Calculated properties

InGaZnO4 (amorphous, low density, 5.24 g/cm³), O atom (of a hydroxyl; neighbours Zn at 1.99 Å (which has 4 O), In at 2.19 Å (4 O); H at 0.968 Å; 0.97 Å from the defect) at interstitial H (charge -1; as a hydroxyl; nearest metals In at 2.6 Å, Zn at 2.6 Å, Ga at 3.0 Å, Ga at 3.0 Å and Ga at 3.1 Å)
functional: LAK on r2SCAN geometries
remark: such values missed their lab check; a learned potential made the glass; metals trap two of the electrons, and in HSE06 such forms are almost never as stable as charge +1
¹⁷O quadrupole coupling constant (C_Q): -6.82 MHz
asymmetry parameter η of the electric field gradient tensor: 0.57